First-principles data

| compound | case | functional | Bader charge of C (ground state) [e] | Bader charge of C (with the core hole, counting its charge) [e] | adsorbate's gain of Bader electrons with the core hole (which overstates the charge transfer) |
|---|---|---|---|---|---|
| adsorbate-free Cu (111) facet | C atom (bonded to 3 H and S) of intact adsorbed MeSH, adsorbate coverage of 1.14 per nm² | r2SCAN on r2SCAN+rVV10 geometries | -0.16 | -1.13 | 0.57 |